Computed values

## Hf3Te4 in R-3m, No. 166
vdW-DF3-opt1 results
electronic DOS in a window of about ±0.2 eV centered on the Fermi energy: 0.893 states/eV per atom

## CdGePSb in Pc, P1 order with 50% unlike pairs
MACE-MPA-0+D3(BJ) (machine-learned potential) results
formation energy: 0.06 eV per atom

## silicon ditelluride (SiTe2) in I4/mcm, No. 140, under 4.5 GPa
HSE06 results
electronic DOS in a window of about ±0.2 eV centered on the Fermi energy: 0.237 states/eV per atom

## potassium pentachlorooxomolybdate(V) (K2MoOCl5) in I4mm, No. 107, under uniaxial strain of -3% in the [100] direction, other dimensions fixed
revTPSS results
net magnetization: 0.00 μ_B/atom

## SmAu2Ge2 in I4/mmm
PBEsol results
net magnetization: 1.15 μ_B/atom

## ReO3-type ferric fluoride in Pm-3m, No. 221, AFM ↑↑↓↓
HSE06 results
remark: doubtful
calculated bandgap: 3.75 eV

## ZrPt2Mg in P42/mmc, No. 131
HSE06 results
cell volume per atom: 17.4 Å^3/atom

## VNiGe in P-6m2, +3% shear strain between [0001] and [1-100]
PET-OMAD-S (machine-learned potential) results
elastic strain energy: 3.017 meV atom⁻¹
σ_shear: 2.590 GPa